DFT results

Compound & Symmetry & Functional & Result \\
\hline
Mg2Nb2Zr & I4/mmm & PET-OMAD-S (machine-learned potential) & formation enthalpy 0.18 eV/atom \\
trigonal C$_5$Si$_4$Ti & P3m1, no. 156 & r²SCAN+D3(BJ) & formation enthalpy -0.31 eV/atom \\
monoclinic H$_3$Nb$_2$S$_6$Ta & Cm, no. 8 & PBEsol+DMFT & largest lasting magnetic moment of any d shell in the paramagnetic regime 0.064 Bohr magnetons; max. instantaneous d moment 1.643 Bohr magnetons \\
rhombohedral P$_2$Rb$_4$Sn & R$\bar{3}$m, no. 166 & HSEsol & average volume per atom 39.5 A^3/atom \\